Calculated properties

HfAl₄C₄ (space group P-3m1, trigonal), temperature: 300, bands: hse06, doping: 20
functional: Boltzmann transport at a constant relaxation time (r²SCAN's bands fitted to HSE06's, with spin-orbit coupling)
n-type Seebeck coefficient S (CRTA, n = 10²⁰ cm⁻³, T = 300 K): -150 uV/K
conductivity effective mass at an electron concentration of 10²⁰ cm⁻³ and 300 K: 0.38 m0
n-type Nv*K* at 300 K and a carrier density of 10²⁰ cm⁻³: 6.5
peak thermoelectric power factor (PF) for electrons at 300 K with a constant relaxation time of 10 fs: 17.4 μW/(cm K²)
peak thermoelectric power factor (PF) for electrons along the most favorable axis at 300 K with a constant relaxation time of 10 fs: 26.1 μW/(cm K²)
n-type PF_best/PF_worst at 300 K and the optimal doping for the best axis: 43.4